{"compound": "dissociation of Ir(cyclo[CCHCHCHCH])* into Ir* and cyclo[CCHCHCHCH]* on the Al/Ir-terminated IrAl(110) surface", "method": "rev-vdW-DF2", "remark": "this method missed its lab check", "barrier height from the adsorbed reactant to the transition state [eV]": 1.31}